Simulation summary

| compound | space group | functional | calculated smallest direct band-gap energy Eg,dir [eV] | calculated band gap with SOC [eV] |
|---|---|---|---|---|
| C₁₃H₁₃NOS | Pc, No. 7 | DFT-HSE06 | 4.33 | 4.33 |